DFT results

AlInGa6N8 in P1 was studied in GFN1-xTB (tight binding), where its energy of mixing ΔE_mix (reference states: InGa3N4 and AlGa3N4, both in space group Cm) equals -11.36 meV/atom.